Simulation summary

RbKGeBr<sub>4</sub> in I4mm
functional: r2SCAN+rVV10
splitting of the top two valence bands: 1.92 eV

IrHBr<sub>4</sub> in C2/c
functional: r2SCAN+rVV10
hole density-of-states effective mass: 6.6 m0
effective density of states at the valence band edge at 300 K: 4.3e+20 cm⁻³
splitting of the top two valence bands: 0.00 eV